Task: estimate the PET-OMat-S (machine-learned potential) result for Ba3GeO5 (I4/mcm) (+0.5% biaxial strain in the (001) plane).
Answer: volume 18.1 A^3/atom

Task: estimate the PET-MAD-S 1.6 (machine-learned potential) result for a 2D sheet of GeIn2Te4 (under an in-plane biaxial strain of -1.5%).
Answer: E(ε) − E(0) 3.942 meV atom⁻¹ and mean in-plane 2D stress (positive = tensile) -1.940 N/m

Task: estimate the DFT-r2SCAN result for Li4AlGa3O8 (P1).
Answer: longest Al–neighbour distance in the first coordination sphere 1.773 angstrom

Task: estimate the DFT-PBE result for indium arsenide (biaxially strained by +2% in the (110) plane).
Answer: wavenumber of the lowest-lying optical phonon at the Brillouin zone centre (negative if imaginary) 190.8 cm^-1

Q: What does GLLB-SC give for Al5InSb6 (P31m, no. 157)?
A: The calculated smallest direct gap is 1.698 eV.

Task: estimate the DFT-r2SCAN result for Pb3Sn5 (C222, no. 21).
Answer: volume 29.3 A^3/atom

Q: What does DFT-PBE give for Ti4InAlO2 (P-6m2) (-1.6% biaxial strain in the (10-10) plane)?
A: The mean density of states in a window of roughly ±0.2 eV centred on EF is 0.620 states/eV per atom, the E(ε) − E(0) is 6.008 meV atom⁻¹ and the average in-plane stress (tensile positive) is -4.302 GPa.

Task: estimate the PET-MAD-S 1.6 (machine-learned potential) result for Li4AgF5 (I4/mmm, no. 139).
Answer: volume 10.6 A^3/atom

Q: What does DFT-PBEsol give for LaCeH6 (R-3m)?
A: The spin polarisation of the electronic states near the Fermi level is 98.31 % and the highest spin moment of any atom is 0.915 Bohr magnetons.

Q: What does PET-OMat-S (machine-learned potential) give for TiMoCoAl (Pmmm, no. 47) (biaxially strained by +1.5% in the (010) plane)?
A: The volume is 14.3 A^3/atom.

Q: What does EAM (force field) give for Fe8Co7Ni (P4/mmm, no. 123) (remark: without LO-TO splitting)?
A: The top zone-centre optical mode is 287 cm^-1.

Q: What does DFT-PBEsol give for CoPtNi (Imm2, no. 44) (biaxially strained by -2% in the (001) plane)?
A: The total magnetic moment per atom is 0.94 μB/atom.

Q: What does PET-OMat-S (machine-learned potential) give for Cu2HgSiSe4 (I-4, no. 82) (pressurized to 4 GPa)?
A: The volume is 22.0 A^3/atom.

Task: estimate the PET-OMAD-S (machine-learned potential) result for Ga3AsSb2 (I-4m2, no. 119).
Answer: volume 26.5 A^3/atom

Q: What does HSE06@PBE give for Cs4BaBr6 (R-3c, no. 167) (+3.6% uniaxial strain parallel to [11-20])?
A: The calculated smallest direct gap is 5.316 eV.

Task: estimate the DFT-PBEsol result for berlinite (aluminium phosphate) (P3121, no. 152) (uniaxial strain ∥ [11-20]: +3%, transverse dimensions constant).
Answer: E(ε) − E(0) 1.678 meV atom⁻¹ and uniaxial normal stress (compression negative) 1.858 GPa